compound  symmetry  case  functional  remark  calculated band-gap energy [eV]  measured
Hf2ZrN2  R3m, rhombohedral  -  TPSS  -  0.00  -
TiIr2Au  P4/mmm  on the lattice of TiIr2Cu  optB88-vdW  -  0.00  -
Sn4CdTe5  I4  on the lattice of Sn4GeTe5  LDA  -  0.00  -
CdHgZn2S4  R3m, rhombohedral  ε_[11-20] = -1.5%, uniaxial  DD-r²SCANH  -  1.96  -
Sc4In2YN7  R3m  -  HISS  -  2.31  -
MgWRh2  P4/mmm  +4.5% biaxial strain in the (100) plane  LDA  -  0.00  -
Ca6ZrSe8  Fm-3m, cubic  biaxial ε_∥ = -0.75%, (001) plane  TASK  -  2.74  -
half-Heusler HfPtGe  F-43m  at 10 GPa  LDA (VWN)  -  1.25  -
PN2F5  Immm, orthorhombic  -  HSE06+D3(BJ)  -  9.43  -
TaTi2SiC4  P3m1, trigonal  -  LDA  -  0.00  -
MgAu2Al  P6_3/mmc, hexagonal  -  SOGGA  -  0.00  -
Rb2TeO2F4  C2/m, monoclinic  -  r²SCAN  -  3.89  -
ZrSe2 (zirconium diselenide)  R-3m, rhombohedral  -  HSE06+D3  -  0.94  ZrSe2 (phase not stated): band gap 1.2 eV (single crystal, 298 K, indirect, E perpendicular to c, optical transmission)
TaRe  Pm-3m, cubic  -  HSE06  -  0.00  -
CaMg2PAs  P3m1, trigonal  -  TASK  -  2.44  -
Ge5SSe2Te2  R3m, rhombohedral  -  HSE06  -  0.43  -
GaAlB2N4  R3m, rhombohedral  biaxial ε_∥ = +1%, (0001) plane  HSE06  -  4.10  -
Ba2Au4ZnGaIn2  C222  -1% biaxial strain in the (001) plane  HSE12s  -  0.00  -
Sn5SSe3Te  R3m, rhombohedral  ε_[0001] = -1.5%, uniaxial  LAK  -  0.00  -
Sn2Cd3Se2Te3  R3m, rhombohedral  fixed Sn2Ge3Se2Te3 cell  HSE06  -  0.00  -
Mg2CdTe2Se  Cmc2_1, orthorhombic  -  HSE06  -  2.69  -
Nb2V3Fe  R-3m, rhombohedral  +3% biaxial strain parallel to (0001), zero out-of-plane strain  HSE06  -  0.00  -
Rb2NaMgF6  Fm-3m  -  PBEsol  -  0.00  -
ordered AlAs0.2Sb0.8  R3m, rhombohedral  external pressure of 1 GPa  HSE06  -  1.11  -
NaAg3SiSe4  P-43m, cubic  -  HISS  -  1.94  -
Mo2CGe  R3m, rhombohedral  -  HSE06  -  0.00  -
Cs2SnCd2Te4  C2/m, monoclinic  fixed Rb2SnCd2Te4 cell  r²SCAN  -  1.02  -
epsilon-cobalt monosilicide  -  ε_[111] = -1.5%, uniaxial  HSE06  -  0.00  -
BaO2 (barium peroxide)  Cmcm, orthorhombic  ε_[010] = -2.4%, uniaxial  HSE06  -  4.26  -
Cr2FeAl  Pmmm, orthorhombic  biaxial ε_∥ = +2.4%, (001) plane  r²SCAN  doubtful  0.00  -
Cu4Zn2SiGeSe5S3  P1, triclinic  -  HSE12  -  2.04  -
Ba2AgAs  Fm-3m, cubic  -  PBE0  -  1.01  -